{"compound": "hydroxylated (101) face of α-cristobalite SiO2 with 4.9 OH nm⁻² present as single silanols", "system": "band of the Si-O stretch of OH bonded to Hf and Si (one mode per cell) at the reacting site after the step O-HfCl3* + HCOOH → O-HfCl2(O2CH)* + HCl (earlier: HfCl4 binds at O-H and loses Cl as HCl), cell area 1.6 nm²", "method": "rev-vdW-DF2", "remark": "not checked against measurements; the product may have lower forms", "infrared intensity (per cell, field normal to the surface) [km/mol]": 41}